Computed values

According to derived from displacements and Berry phases for the dielectric response (r2SCAN), monoclinic Gd3ScO6 (space group P21/c) has an average frequency of the IR-active modes of 71 cm^-1.

According to derived from displacements and Berry phases for the dielectric response (r2SCAN), Gd3NbO7 (space group Ama2) has an average frequency of the IR-active modes of 118 cm^-1.

According to derived from displacements and Berry phases for the dielectric response (r2SCAN+U), NiTa2O6 (space group P42/mnm) has an average frequency of the IR-active modes of 256 cm^-1.

At the derived from displacements and Berry phases for the dielectric response (r2SCAN+U) level, trigonal LiCr(TeO3)2 (space group P3) shows an average frequency of the IR-active modes of 273 cm^-1.

At the derived from displacements and Berry phases for the dielectric response (r2SCAN+U) level, orthorhombic Ti2V3O10 (space group Pmn21) shows an average frequency of the IR-active modes of 162 cm^-1.

At the derived from displacements and Berry phases for the dielectric response (r2SCAN+U) level, monoclinic Gd2CuTiO6 (space group P21/c) shows an average frequency of the IR-active modes of 33 cm^-1.

At the derived from displacements and Berry phases for the dielectric response (r2SCAN+U) level, orthorhombic ScVO3 (space group Pnma) shows an average frequency of the IR-active modes of 237 cm^-1.

At the derived from displacements and Berry phases for the dielectric response (r2SCAN) level, GdScO3 (space group Pnma) shows an average frequency of the IR-active modes of 176 cm^-1.

At the derived from displacements and Berry phases for the dielectric response (r2SCAN+U) level, orthorhombic KFeO2 (space group Pna21) shows an average frequency of the IR-active modes of 184 cm^-1.

According to derived from displacements and Berry phases for the dielectric response (r2SCAN+rVV10), γ-MnS (space group P63mc) has an average frequency of the IR-active modes of 290 cm^-1.

At the derived from displacements and Berry phases for the dielectric response (r2SCAN+U) level, orthorhombic Ba2Gd2Cu2Ti2O11 (space group Pmc21) shows an average frequency of the IR-active modes of 165 cm^-1.

According to derived from displacements and Berry phases for the dielectric response (r2SCAN), Gd2WO6 (space group P212121) has an average frequency of the IR-active modes of 189 cm^-1.

At the derived from displacements and Berry phases for the dielectric response (r2SCAN+U) level, monoclinic FeTaO4 (space group P21/c) shows an average frequency of the IR-active modes of 120 cm^-1.

At the derived from displacements and Berry phases for the dielectric response (r2SCAN) level, CaMgMn2O4 (space group R-3m) shows an average frequency of the IR-active modes of 226 cm^-1.

According to derived from displacements and Berry phases for the dielectric response (r2SCAN+U), orthorhombic ThVO3 (space group Pnma) has an average frequency of the IR-active modes of 161 cm^-1.

At the derived from displacements and Berry phases for the dielectric response (r2SCAN) level, monoclinic Gd2Hf4O11 (space group Cm) shows an average frequency of the IR-active modes of 249 cm^-1.

According to derived from displacements and Berry phases for the dielectric response (r2SCAN+U), monoclinic LaGdCuTiO6 (space group Pc) has an average frequency of the IR-active modes of 153 cm^-1.